According to diffusion Monte Carlo on cohesion (with LDA's fixed nodes), cubic Ca3PI3 in No. 214 has a diffusion Monte Carlo cohesive energy of 3.62 eV atom⁻¹. According to r²SCAN, MgIn2SnN4 in I-42m has a mass per unit volume of 6.03 g/cc, an energy relative to the most stable decomposition products of 19 meV/atom and an E_coh of 3.89 eV atom⁻¹.